Calculated properties

1. intermetallic Mg$_{2}$Sc$_{2}$Cu (space group I4/mmm, no. 139), uniaxially strained by -1.5% along [100], zero transverse strain: r2SCAN minimum optical phonon frequency ω$_{min}$ at the Γ point (imaginary modes negative) 124.3 cm^-1
2. Ba$_{2}$Rh$_{2}$Si$_{3}$Ge$_{3}$ (space group C2, no. 5), uniaxial strain ε = -2.25% along [001]: r2SCAN (remark: without LO-TO splitting) maximum zone-center phonon frequency (no LO-TO splitting) 342 cm^-1
3. ordered Si$_{0.5}$Ge$_{0.5}$ (space group P-6m2, no. 187), shear strain of +1.2% between the [0001] and [11-20] directions: SCAN+rVV10 total energy per atom referenced to zero strain 0.392 meV per atom, τ$_{shear}$ 0.632 GPa
4. Fr2NaGaF6 (space group Fm-3m): HSE06+BSE binding energy of the first direct exciton 1.365 eV, energy of the lowest optically active exciton 6.619 eV, n at 589 nm including e–h interaction 1.621
5. BaPtBiO$_{6}$ (barium platinum bismuth oxide) (space group P312, no. 149): r2SCAN density of states N(E) averaged over approximately E$_{F}$ ± 0.2 eV 0.873 states/eV per atom
6. Y$_{2}$CoGe$_{3}$ (yttrium cobalt germanide) (space group Cm, no. 8): PET-OMat-S (machine-learned potential) G$_{Hill}$ 41.60 GPa, VRH-averaged elastic modulus E 107.3 GPa, polycrystalline Poisson's ratio ν (Hill average) 0.289, longitudinal acoustic velocity (polycrystalline average) 4.642 km s⁻¹, transverse elastic wave velocity in the polycrystal 2.528 km s⁻¹, Debye temperature (elastic) 312.8 K
7. scheelite-type barium molybdate, +1.5% (001) biaxial strain, out-of-plane dimension fixed: HSE06 computed E$_{g}$^dir 5.563 eV; vs lab value: unstrained BaMoO4 (scheelite, I41/a): optical gap 4.47 eV (powder, ball-milled 30 min at 850 rpm, crystallite size 27 nm, UV-Vis absorption)
8. HfNi$_{2}$Si$_{2}$ (hafnium nickel silicide) (space group I4/mmm, no. 139), under 15 GPa: PBEsol density of states N(E) averaged over approximately E$_{F}$ ± 0.2 eV 0.528 states/eV per atom
9. V$_{3}$PtN (vanadium platinum nitride) (space group Pm-3m, no. 221): r2SCAN ΔE$_{f}$ -0.89 eV/atom
10. CsLi2ScBr6 (space group R-3): LDA computed E$_{g}$^dir 3.244 eV
11. intermetallic BaCaAlAu$_{2}$ (space group I-4m2, no. 119): r2SCAN ΔE$_{f}$ -0.63 eV/atom
12. Sr$_{2}$MgTeO$_{6}$ (space group C2/m, no. 12): DD-RSH-CAM computed E$_{g}$^dir 6.378 eV